Calculated properties

According to ωB97M(2)//PBE0-D3(BJ), the gas-phase reaction IrHBr2 → IrBr + HBr (remark: not checked against measurements; the saddle lies below the separated products) has a one-step enthalpic barrier at 298 K of 151.0 kJ mol⁻¹.
According to HISS + transition-state theory with a kT/h prefactor, an O monovacancy close to the am-Al2O3/beta-Ga2O3(-201) heterointerface (1.1 Å into the β-Ga2O3 from interface 1, total charge +2, reaction: H in the O vacancy + H on a nearby anion → the vacancy + H2) (remark: one path at one site in one model; not checked against measurements) has a log10(k_rev/s⁻¹) with zero-point energy correction at 125 °C of 9.7 and a log10(k_rev/s⁻¹) with zero-point energy correction at 400 °C of 11.2.
At the optB88-vdW//rev-vdW-DF2 level, the reaction ScCp3* → ScCp2* + (Cp)* on Al/Sc-terminated Al3Sc(111) (remark: the same calculation in rev-vdW-DF2 missed its lab check; no saddle, as the path falls straight to the products) shows a forward barrier on the proposed reaction coordinate, measured from the adsorbed reactant of 0.05 eV and an energy of the highest point on the proposed path relative to the gas-phase reactant of -1.46 eV.
According to HSE06 on r2SCAN geometries, an O atom (bonded to 1 In, 1 Ga and 1 Zn; 3.29 Å from the defect) at an O vacancy (charge 0; the missing O was bonded to 2 Ga and 1 Zn; nearest metals Ga at 1.5 Å, Ga at 1.8 Å, Ga at 3.2 Å, Zn at 3.3 Å and Zn at 3.4 Å) in non-crystalline In–Ga–Zn oxide with [In]:[Ga]:[Zn] = 1:1:2 (remark: such values missed their lab check; a learned potential made the glass; includes a lasting rearrangement of the glass) has a C_Q(¹⁷O) of 5.13 MHz.
According to LAK on r2SCAN geometries, an In atom (bonded to 5 O and 1 H; to 6 O without the defect; 1.97 Å from the defect) at an O vacancy holding one H (charge +1; as H on metal; the missing O was bonded to 2 In and 1 Ga; nearest metals In at 1.9 Å, In at 2.1 Å, Ga at 2.6 Å, Ga at 3.1 Å and Ga at 3.3 Å) in amorphous In-Ga oxide (In:Ga = 2:1) (remark: such values missed their lab check, which had only other elements; a learned potential made the glass; the sign means little, as η is near 1) has a ¹¹⁵In C_Q of -191 MHz.
According to r2SCAN on HSE06 geometries, Al on Ga's site next to a vacancy of Ga in InGaZnO4 [P2/m] (Ga and Zn ordered in rows, charge -2, spin 1/2, about Cs symmetry, nucleus: O with 1 Al at 1.81 Å and 2 Zn at 1.90 Å, 2.57 Å from the atom with the most spin) (remark: in a test radical the isotropic part was over 25% off the all-electron value) has an isotropic ¹⁷O HFCC of -40.1 MHz and an electron–nuclear dipolar coupling constant T for ¹⁷O (A∥ = A_iso + 2T) of -33.1 MHz.
According to r2SCAN+rVV10//rev-vdW-DF2, SiCl2* dissociation to SiCl* + Cl* on the NiSi(111) surface exposing both Ni and Si (remark: not checked against measurements) has a reaction energy relative to isolated adsorbed species, without coadsorbate interactions of -1.06 eV.
According to r²SCAN, interstitial O in amorphous In-Zn oxide (In:Zn = 5:1) (at a site where it rests at charge 0 as a peroxide ion, with O bonded to In at 2.12 Å, In at 2.19 Å, and O bonded to In at 2.18 Å, In at 2.42 Å) (remark: a learned potential made the glass; not checked against measurements, and a related check on crystals missed; one site in one model) has a charge-state transition level (2-/0) referenced to the VBM of 0.75 eV.
At the r²SCAN level, ZrO2:Ga (Pca2₁, 12.5% cation-site substitution, 3.12% of O sites vacant for charge balance) ((001) thin film under 0% epitaxial strain, equal biaxial, one Zr28Ga4O62 SQS supercell, single-domain, Cartesian 1 along the longest lattice vector of the polar cell, 3 along +P with fluorite as the zero of polarization) (remark: not checked against measurements; the polar phase is strongly distorted) shows an elastic stiffness coefficient c11 (Voigt notation) of 269 GPa, an elastic stiffness coefficient c22 (Voigt notation) of 355 GPa, an elastic stiffness coefficient c33 (Voigt notation) of 367 GPa, an elastic stiffness coefficient c23 (Voigt notation) of 126 GPa, an elastic stiffness coefficient c13 (Voigt notation) of 90 GPa and an elastic stiffness coefficient c12 (Voigt notation) of 117 GPa.
According to CCSD(T)//ωB97X-D3(BJ), the gas-phase dissociative electron attachment e⁻ + NiMe → Ni⁻ + CH3 (remark: not checked against measurements) has a thermodynamic threshold energy at 0 K of 1.42 eV.
According to DD-r2SCAN, a Cr-for-In substitution in bixbyite In2O3 [No. 206] (ground-state structure at each charge state q) (remark: the supercell may bias an open shell's anisotropy; not checked against measurements) has a min. slope of formation energy vs. (001) biaxial tensile strain across orientational variants of the defect, q = +1, EF = VBM of 105 meV/%, a maximum dE_f/dε over defect orientations for biaxial tensile strain in the (001) plane, q = +1, EF at the VBM of 121 meV/%, a dE_f/dε for uniaxial stress ∥ [110] (ε > 0 in tension, q = +1, EF = E_VBM, min. over orientations) of 32 meV/% and a formation energy change per unit tensile strain under [110] uniaxial stress, highest value over orientations, q = +1, EF at the valence band maximum of 41 meV/%.
According to HSE06 on r2SCAN+rVV10 geometries, a stack of α-In2Se3-type Ga2Se3 (fourfold side down), α-In2Se3-type Ga2Se3 (fourfold side up) and α-In2Se3-type Ga2Se3 (fourfold side down) (bottom to top) in AbBcA BaCcB CaAbC stacking (atomic planes listed from the bottom, A/B/C for anions and a/b/c for cations) (remark: not checked against measurements) has a VB maximum at 0.32 of the Γ-to-M segment (upper vacuum level set to zero) of -6.590 eV, a contribution of layer 1 from the bottom to the valence band maximum of 67 %, a contribution of layer 2 from the bottom to the valence band maximum of 33 %, a contribution of layer 3 from the bottom to the valence band maximum of 0.00 %, a vacuum-aligned CBM at the Gamma point (top-side vacuum reference) of -4.995 eV and a proportion of the conduction-band-edge state localised in layer 1 from the bottom of 15 %.
At the r2SCAN+rVV10//rev-vdW-DF2 level, the conversion of adsorbed Hf(NH2)I2 to adsorbed Hf(HI)(NH)I on the Hf/N-terminated HfN(100) surface (remark: the same calculation in rev-vdW-DF2 missed its lab check; the program warned about an electronic state) shows an intrinsic activation energy of the surface step, from the adsorbed reactant of 2.52 eV.
At the r2SCAN+rVV10 on rev-vdW-DF2 geometries level, an ordered monolayer of the alkyne C14H26 (R-C≡CH → RCC* + ½ H2, R = dodecyl) on clean TiN(100) surface (areal density 3.74 nm⁻², 1-molecule supercell) (remark: not checked against measurements) shows a SAM formation energy per molecule vs the unfunctionalized surface and gas-phase precursor (negative if exothermic) of -1.44 eV and a work function of the bare surface of 2.80 eV.
According to RPA@PBEsol on r2SCAN+rVV10 geometries, a vdW bilayer with a WSe2 lower layer and a MoSSe upper layer (inner S, central Mo, outer Se) stacked AbA CaC (sites labeled bottom to top, uppercase for anions and lowercase for cations, strained to the same lattice parameter) (remark: not checked against measurements; sensitive to the layer spacing, which this method didn't relax) has a relative stacking energy (AbA BcB set to zero) of 12.22 meV per unit cell.
According to r²SCAN, an O atom (bonded to 2 In and 2 Zn; 2.99 Å from the defect) at interstitial H (charge -1; as H on metal; nearest metals In at 1.8 Å, In at 2.1 Å, Zn at 2.2 Å, Zn at 2.8 Å and Ga at 3.0 Å) in non-crystalline In–Ga–Zn oxide with [In]:[Ga]:[Zn] = 4:1:1 (remark: such values missed their lab check; a learned potential made the glass; the structure isn't a minimum in HSE06; usually not the lowest form at this charge) has a C_Q(¹⁷O) of -2.27 MHz and an asymmetry parameter η of the electric field gradient tensor of 0.74.
According to PBEsol + Boltzmann transport with a constant mean free path, tetragonal InPd5As [No. 123] (r²SCAN geometry) (remark: not checked against measurements) has a transverse orbital magnetoresistance ratio averaged over three axes for field times mean free path of 100 T nm of 1.3 %, a transverse orbital magnetoresistance ratio averaged over three axes for field times mean free path of 1000 T nm of 42 %, a longitudinal orbital MR (three-axis average, field × mean free path = 100 T nm) of 0.28 % and a longitudinal orbital MR (three-axis average, field × mean free path = 1000 T nm) of 10 %.
At the spin-polarized r2SCAN+rVV10 on geometries relaxed without spin level, (0001)-oriented wurtzite AlN between short-circuited (110)-oriented RuAl electrodes (single-domain film of 8 cation layers, abrupt interfaces, CsCl-type RuAl coherently strained to the film) (remark: the same calculation in r2SCAN+rVV10 missed its lab check; the electrode is strained by up to 6.2%; an electrode reconstructed; includes any change in the interface's bonding) shows a change in electron Schottky barrier height on polarization reversal (P away from minus toward the electrode) of -0.35 eV.
At the r2SCAN on HSE06 geometries level, a defect pair of a C-for-Si substitution and a H interstitial in alpha-quartz SiO2 [No. 154] (charge 0, spin 1/2, about C1 symmetry, nucleus: O with 1 C at 1.38 Å and 1 Si at 1.65 Å, 1.38 Å from the atom with the most spin) (remark: this charge is never the stable one; in a test radical the isotropic part was over 25% off the all-electron value) shows an isotropic ¹⁷O HFCC of -19.3 MHz and an electron–nuclear dipolar coupling constant T for ¹⁷O (A∥ = A_iso + 2T) of -16.2 MHz.
At the PBE0-D3(BJ)//ωB97X-D3(BJ) level, the polar dissociation of an isolated MoF5(NCO) molecule to MoF4(NCO)⁺ and F⁻ by electron impact (remark: not checked against measurements) shows a thermodynamic threshold energy at 0 K of 9.59 eV.
At the LAK on r2SCAN geometries level, an O atom (bonded to 2 In, 1 Ga and 1 Zn; 2.91 Å from the defect) at an O vacancy (charge 0; the missing O was bonded to 2 In and 2 Zn; nearest metals Zn at 1.6 Å, Zn at 1.7 Å, In at 1.9 Å, In at 2.6 Å and Ga at 3.4 Å) in amorphous In-Ga-Zn oxide (In:Ga:Zn = 2:1:2) (remark: such values missed their lab check; a learned potential made the glass; the sign means little, as η is near 1) shows a C_Q(¹⁷O) of -2.56 MHz.
At the transition-state theory on rev-vdW-DF2//r2SCAN+rVV10 level, WCl5 adsorbed on a full inhibitor layer of acetylacetone (enol) (bound by Hacac + NH2* → C5H7O2* + NH3; 3.4 per nm²), less one molecule per cell, on amorphous Si3N4, surface groups: 4.3 NH2/nm² + 4.3 NH/nm² (1.16 nm² supercell) (remark: not checked against measurements; one patch of a glass that a learned potential made; the slab has a lower form; with estimated vibrations) shows an Arrhenius activation energy of molecular desorption at 400 °C of 1.63 eV, a common logarithm of k_des in s⁻¹ for the molecularly adsorbed species leaving intact at 250 °C of 3.3, a common logarithm of k_des in s⁻¹ for the molecularly adsorbed species leaving intact at 400 °C of 6.8 and a common logarithm of k_des in s⁻¹ for the molecularly adsorbed species leaving intact at 550 °C of 9.0.
According to B2GP-PLYP-D3(BJ)//ωB97X-D3(BJ), the gas-phase dipolar dissociation e⁻ + ZrH → Zr⁺ + H⁻ + e⁻ (remark: not checked against measurements; a ground state's spin is unsure; an atom's spin-orbit lowering may be too small) has a thermodynamic threshold energy at 0 K of 8.40 eV.
At the HSE06-D3(BJ)//r2SCAN+rVV10 with a ωB97M-V cluster correction level, the etch step (*Si)SiH2Cl + HF(g) + H2O(g) → *SiH + H2O(g) + SiH2ClF(g) (HF breaking the last Si-Si back bond, with H2O as the proton's relay) on H-covered Si(111) with one adatom bound to each topmost Si (1.15 nm² surface cell) (remark: not checked against measurements) shows a total binding energy of the two coadsorbed reactants relative to the free molecules and surface (negative if bound) of -0.65 eV, a reaction energy from separated reactants to separated products of -1.04 eV, an energy of the adsorbed products relative to the separated reactants of -1.52 eV and a combined desorption energy of the two volatile products of 0.48 eV.
According to ωB97X-D3(BJ), the protolytic elimination of HI from NbI5 + HCl to form NbClI4 in the gas phase has an activation entropy at 298 K and 1 bar relative to the separated reactants on the singlet surface of -146.8 J/(mol K) and a zero-point energy correction to the activation enthalpy from separated reactants (singlet pathway) of -4.6 kJ mol⁻¹.
At the HSE06 at r2SCAN's lattice level, a defect pair of a Ca-for-Al substitution and a H interstitial in α-Al2O3 (charge +2, C1 symmetry, local vibrational mode: the highest of 2, mainly a stretch of O-H) (remark: rough, as the stretch pulls hard on its neighbours) shows a harmonic frequency ω of 3410 cm-1.
At the ωB97X-D3(BJ) level, gaseous HCOF (name: formyl fluoride) shows a Hirshfeld charge of the carbon atom of 0.22 e, a Hirshfeld charge of the oxygen atom of -0.23 e, a Hirshfeld charge of the hydrogen atom of 0.09 e and a Hirshfeld charge of the fluorine atom of -0.08 e.
At the scalar-relativistic ωB97M-V level, a pair of neutral P and Sb atoms in vacuum (lowest state found, referenced to the free atoms) (remark: not checked against measurements) shows a pair potential V(r) at r = 0.7 Å of 508.6 eV, a pair potential V(r) at r = 0.8 Å of 308.6 eV, a pair potential V(r) at r = 0.9 Å of 193.0 eV, a pair potential V(r) at r = 1 Å of 125.1 eV, a pair potential V(r) at r = 1.1 Å of 83.06 eV and a pair potential V(r) at r = 1.2 Å of 55.55 eV.
According to r²SCAN, a defect pair of a F-for-C substitution and a Si vacancy in 4H-SiC [No. 186] (4H polytype, charge -3, C1 symmetry, atom: the defect's F, with 1 Si as neighbours) has an Einstein wavenumber ν̃_E in the stiffest direction with the remaining atoms held fixed of 630 cm-1, a middle principal Einstein frequency of the atom with the rest of the lattice held fixed of 298 cm-1 and a single-atom vibrational frequency in the softest direction with all other atoms frozen of 232 cm-1.
At the optB88-vdW//rev-vdW-DF2 level, Mo(OH) on the (321) surface of molybdenum (remark: the same calculation in rev-vdW-DF2 missed its lab check; some starts fell apart, so it may be short-lived) shows an energy of formation from Mo(s), H2O(g) and H2(g) of -1.14 eV.
According to PBEsol on r2SCAN geometries, an added Zn atom in a-MgAl2O4 (charge state 0, averaged over the lowest-energy site in each cell) (remark: not checked against measurements; a learned potential made the glass) has a heat of solution relative to bulk Zn of 1.79 eV and a dissolution energy with respect to a free Zn atom of 0.21 eV.
At the RPBE//rev-vdW-DF2 level, the reaction Co(acac)3(g) + AlI3(g) + 15/2 H2(g) → CoAl(s) + 6 CO(g) + 3/2 I2(g) + 9 CH4(g) (acac: acetylacetonate) (remark: this method missed its lab check, putting depositions too far uphill) shows a reaction energy without zero-point or thermal corrections of -1.16 eV, a reaction free energy at 200 °C with each gas at 1 bar of -6.49 eV, a reaction free energy at 300 °C with each gas at 1 bar of -7.67 eV and a reaction free energy at 400 °C with each gas at 1 bar of -8.80 eV.